Calculated properties

Compound  System  Theory  Remark  Initial-state O 1s binding energy relative to the average for oxygen in the defect-free film [eV]  Initial-state contribution to the O 1s binding energy shift, referenced to the same atom with no defect present [eV]
Ga₂O₃ in the amorphous phase  O atom (bonded to 3 Ga; 3.15 Å from the defect) at interstitial H (charge -1; as a hydroxyl; nearest metals Ga at 2.4 Å, Ga at 2.4 Å, Ga at 2.5 Å, Ga at 3.0 Å and Ga at 3.2 Å)  DFT (r2SCAN)  not checked against measurements; a learned potential made the glass; metals trap two of the electrons; without the cell's charged background, about 0.2 eV higher per unit of positive charge; with the core hole its sign may differ  -0.36  -0.05
amorphous InGaZnO_x (In/Ga/Zn molar ratio 2/3/1)  O atom (bonded to 1 In and 3 Ga; 3.00 Å from the defect) at an O vacancy holding one H (charge -1; as H on metal; the missing O was bonded to 1 In, 1 Ga and 2 Zn; nearest metals Zn at 1.8 Å, Zn at 1.9 Å, Ga at 2.1 Å, In at 2.4 Å and In at 3.4 Å)  DFT (r2SCAN)  not checked against measurements; a learned potential made the glass; metals trap two of the electrons, and in HSE06 such forms are almost never as stable as charge +1; without the cell's charged background, about 0.2 eV higher per unit of positive charge; with the core hole its sign may differ  0.43  -0.08
amorphous In-Ga-Zn oxide (In:Ga:Zn = 1:3:2)  O atom (bonded to 2 Ga and 1 Zn; 3.08 Å from the defect) at interstitial H (charge +1; as a hydroxyl; nearest metals Zn at 2.4 Å, In at 2.5 Å, Zn at 2.6 Å, Ga at 2.8 Å and Zn at 3.5 Å)  DFT (r2SCAN)  not checked against measurements; a learned potential made the glass; without the cell's charged background, about 0.2 eV higher per unit of positive charge; with the core hole its sign may differ  0.08  0.13
amorphous gallium-zinc oxide (2:1 Ga:Zn)  O atom (bonded to 3 Ga and 1 Zn; to 2 Ga and 1 Zn without the defect; 2.60 Å from the defect) at interstitial H (charge -1; as H on metal; nearest metals Zn at 1.7 Å, Ga at 1.7 Å, Ga at 3.2 Å, Ga at 3.3 Å and Ga at 3.4 Å)  DFT (r2SCAN)  not checked against measurements; a learned potential made the glass; usually not the lowest form at this charge; includes a lasting rearrangement of the glass; without the cell's charged background, about 0.2 eV higher per unit of positive charge; with the core hole its sign may differ  -0.39  -0.16
amorphous In-Ga oxide (In:Ga = 3:1)  O atom (bonded to 3 In; 3.39 Å from the defect) at interstitial H (charge -1; as H on metal; nearest metals Ga at 1.6 Å, In at 2.3 Å, In at 3.0 Å, Ga at 3.4 Å and In at 3.5 Å)  DFT (r2SCAN)  not checked against measurements; a learned potential made the glass; usually not the lowest form at this charge; includes a lasting rearrangement of the glass; without the cell's charged background, about 0.2 eV higher per unit of positive charge; with the core hole its sign may differ  -0.29  -0.01
amorphous indium-gallium oxide (1:2 In:Ga)  O atom (bonded to 1 In and 2 Ga; 2.92 Å from the defect) at an O vacancy holding one H (charge +1; as H on metal; the missing O was bonded to 2 Ga; nearest metals Ga at 1.8 Å, Ga at 2.0 Å, Ga at 2.7 Å, In at 3.3 Å and In at 3.6 Å)  DFT (r2SCAN)  not checked against measurements; a learned potential made the glass; without the cell's charged background, about 0.2 eV higher per unit of positive charge; with the core hole its sign may differ  0.56  0.09
amorphous In-Ga-Zn oxide (In:Ga:Zn = 2:1:3)  O atom (bonded to 2 Ga and 2 Zn; 2.51 Å from the defect) at an O vacancy holding one H (charge -1; as H on metal; the missing O was bonded to 1 In, 1 Ga and 1 Zn; nearest metals Zn at 1.7 Å, Ga at 1.7 Å, In at 2.3 Å, In at 2.8 Å and Zn at 3.2 Å)  DFT (r2SCAN)  not checked against measurements; a learned potential made the glass; it may ionize in a larger cell; metals trap two of the electrons, and in HSE06 such forms are almost never as stable as charge +1; without the cell's charged background, about 0.2 eV higher per unit of positive charge; with the core hole its sign may differ  -0.23  -0.28
InGaZnO₄ in the amorphous phase  O atom (neighbours Ga at 1.83 Å (which has 4 O), In at 2.18 Å (6 O), In at 2.21 Å (6 O); 3.71 Å from the defect) at an O vacancy with one H 2.3 Å away (charge -1; as H on metal; the missing O was bonded to 1 In and 2 Ga; the metals nearest to the vacant site are Ga at 1.5 Å, Zn at 1.6 Å, Zn at 2.3 Å, Ga at 2.5 Å and Ga at 3.0 Å)  DFT (r2SCAN)  not checked against measurements; a learned potential made the glass; metals trap two of the electrons, and in HSE06 such forms are almost never as stable as charge +1; without the cell's charged background, about 0.2 eV higher per unit of positive charge; with the core hole its sign may differ  -0.02  0.56
amorphous InGaZnO_x (In/Ga/Zn molar ratio 5/1/6)  O atom (bonded to 2 In and 2 Zn; 3.46 Å from the defect) at an O vacancy holding one H (charge +1; as H on metal; the missing O was bonded to 1 In and 2 Zn; nearest metals Zn at 1.9 Å, Zn at 2.0 Å, In at 2.3 Å, Zn at 2.8 Å and Zn at 3.1 Å)  DFT (r2SCAN)  not checked against measurements; a learned potential made the glass; includes a lasting rearrangement of the glass; without the cell's charged background, about 0.2 eV higher per unit of positive charge; with the core hole its sign may differ  -0.20  -0.24
amorphous InGaZnO_x (In/Ga/Zn molar ratio 1/4/1)  O atom (bonded to 3 Ga; to 1 In and 2 Ga without the defect; 2.79 Å from the defect) at interstitial H (charge -1; as a hydroxyl; nearest metals Ga at 2.3 Å, Ga at 2.5 Å, Ga at 2.5 Å, Ga at 2.6 Å and Ga at 2.7 Å)  DFT (r2SCAN)  not checked against measurements; a learned potential made the glass; it may ionize in a larger cell; metals trap two of the electrons, and in HSE06 such forms are almost never as stable as charge +1; without the cell's charged background, about 0.2 eV higher per unit of positive charge; with the core hole its sign may differ  -0.31  -0.12
amorphous gallium-zinc oxide (1:2 Ga:Zn)  O atom (bonded to 1 Ga and 3 Zn; 3.31 Å from the defect) at interstitial H (charge -1; as a hydroxyl; nearest metals Zn at 2.3 Å, Zn at 2.4 Å, Zn at 2.4 Å, Zn at 2.7 Å and Ga at 2.9 Å)  DFT (r2SCAN)  not checked against measurements; a learned potential made the glass; it may ionize in a larger cell; metals trap two of the electrons, and in HSE06 such forms are almost never as stable as charge +1; includes a lasting rearrangement of the glass; without the cell's charged background, about 0.2 eV higher per unit of positive charge; with the core hole its sign may differ  0.38  0.26
amorphous indium-gallium oxide (2:1 In:Ga)  O atom (bonded to 3 In; 2.78 Å from the defect) at an O vacancy holding two H (charge +2; as one H on metal and a hydroxyl; the missing O was bonded to 2 In and 1 Ga; nearest metals Ga at 1.9 Å, In at 2.2 Å, In at 2.2 Å, In at 3.4 Å and In at 3.7 Å)  DFT (r2SCAN)  not checked against measurements; a learned potential made the glass; without the cell's charged background, about 0.2 eV higher per unit of positive charge; with the core hole its sign may differ  -0.02  0.22